Simulation summary

crystal, system, functional, remark, log₁₀ of the rate coefficient in cm³ molecule⁻¹ s⁻¹ at 100 °C in the high-pressure limit, log₁₀ of the rate coefficient in cm³ molecule⁻¹ s⁻¹ at 200 °C in the high-pressure limit, log₁₀ of the rate coefficient in cm³ molecule⁻¹ s⁻¹ at 300 °C in the high-pressure limit, log₁₀ of the rate coefficient in cm³ molecule⁻¹ s⁻¹ at 400 °C in the high-pressure limit
gas-phase exchange Pt(CH₃)₂(cod) + SiCl₄ = Pt(CH₃)(cod)Cl + SiCl₃CH₃, "cod: 1,5-cyclooctadiene", transition-state theory with Eckart tunneling on PBE0-D3(BJ)//ωB97X-D3(BJ), "not checked against measurements; part of the path wasn't followed, so the barrier may be higher", -32.1, -28.7, -26.4, -24.8
reaction of SiCl(CH₃)₃ with HBr to form SiBr(CH₃)₃ and HCl in the gas phase, -, transition-state theory with Eckart tunneling on PBE0-D3(BJ)//ωB97X-D3(BJ), the same calculation in ωB97M-V missed its lab check on rates, -31.8, -27.8, -25.2, -23.3
gas-phase abstraction Cu(P(CH3)3)Cp + H → Cu(P(CH2)(CH3)2)Cp + H2, -, transition-state theory with Eckart tunneling on ωB97M-V//ωB97X-D3(BJ), not checked against measurements, -15.4, -14.5, -13.8, -13.3
the gas-phase protolysis WOCl3F + HF → WOCl2F2 + HCl, -, transition-state theory with Eckart tunneling on PW6B95-D3(BJ)//ωB97X-D3(BJ), the same calculation in ωB97M-V missed its lab check on rates, -17.3, -16.5, -15.9, -15.5
insertion reaction AlF₃ + GeH₂ → Al(GeH₂F)F₂ in the gas phase, -, transition-state theory with Eckart tunneling on PW6B95-D3(BJ)//ωB97X-D3(BJ), "the same calculation in ωB97M-V missed its lab check on rates; overstated, as the saddle lies below the reactants; may be far slower at low pressure", -9.5, -9.4, -9.6, -9.9
the gas-phase abstraction NbH3Cp2 + NH2 → NbH2Cp2 + NH3, -, transition-state theory with Eckart tunneling on r2SCAN-D4//ωB97X-D3(BJ), "not checked against measurements; overstated, as the saddle lies below the reactants", -10.6, -11.0, -11.2, -11.4
gas-phase HF activation by Ni(CO)₃ through oxidative addition to yield NiHF(CO)₃, -, transition-state theory with Eckart tunneling on ωB97M-V//ωB97X-D3(BJ), this method missed its lab check on rates; may be far slower at low pressure, -34.0, -29.4, -26.4, -24.3
gas-phase silyl group transfer between ScBr₃ and Si₂Cl₆ producing Sc(SiCl₃)Br₂ and SiBrCl₃, -, transition-state theory with Eckart tunneling on PBE0-D3(BJ)//ωB97X-D3(BJ), not checked against measurements, -25.3, -23.3, -22.0, -21.0
the gas-phase oxidative addition Ir(acac)(CO)2 + H2S → IrH(acac)(SH)(CO)2, acac: acetylacetonate, transition-state theory with Eckart tunneling on ωB97M-V//ωB97X-D3(BJ), this method missed its lab check on rates; may be far slower at low pressure, -25.3, -22.8, -21.0, -19.8